First-principles data

r2SCAN+rVV10 with HSE06 band edges run on 3R-molybdenum(IV) sulfide, Bi incorporated on the S sublattice (BiS), site 3a, first shell 3 × Mo at 2.40 Å on average, μi = μi(elemental) (remark: not converged with the cell's size; not checked against measurements) finished: E_form (EF at midgap) = 2.23 eV, most stable charge state with the Fermi level at midgap = -1 e
HSE06 run on YAG (yttrium aluminium garnet), Er incorporated on the Al sublattice (ErAl), site 16a, first shell 6 × O at 1.92 Å on average, μi = μi(elemental) (remark: the guest's 4f shell is frozen; not checked against measurements) finished: E_form (EF at midgap) = -0.09 eV, most stable charge state with the Fermi level at midgap = 0.00 e, E_f(q = 0, EF = E_VBM) = -0.09 eV